Simulation summary

1. ZnCd2S2Se (space group Imm2): DFT (r2SCAN) lowest zone-center optical phonon frequency (negative if imaginary) 47.75 1/cm, mean clamped-ion dielectric constant 5.840, zero-frequency electronic refractive index (directional average) 2.417
2. NiAs-type magnesium telluride (space group #194), +0.5% biaxial strain in the (0001) plane: DFT-PBEsol lowest zone-center optical phonon frequency (negative if imaginary) 93.12 1/cm, mean clamped-ion dielectric constant 9.079, zero-frequency electronic refractive index (directional average) 3.013